## intermetallic Zr2CoIr3In2 in C222, +1% equibiaxial strain in (010)
DFT-r2SCAN results
lowest optical phonon at the zone centre (negative if imaginary): 48.41 cm⁻¹

## intermetallic Ti3W2Ru in P4/mmm
DFT-r2SCAN results
calculated band gap: 0.00 eV

## magnesium tungsten selenide MgWSe4 in C2/c
optB88-vdW results
remark: doubtful: it includes the strain energy of another functional's geometry
formation energy: -0.50 eV/atom

## Rb2CaCl2I2 in I4/mmm
DFT-HSE06 results
formation energy: -2.09 eV/atom

## BaNiSn3 in I4mm
MACE-MPA-0 (machine-learned potential) results
volume: 26.4 Å³/atom

## strontium tungsten oxide SrW2O6 in C2/m
DFT-HSE06 results
calculated band gap: 2.57 eV

## Ta3Nb3As3Sb2P in C2
HISS results
volume: 18.0 Å³/atom

## In4GeS3 in I4/mmm, +1% uniaxial strain along [100]
HSE12 results
calculated band gap: 0.00 eV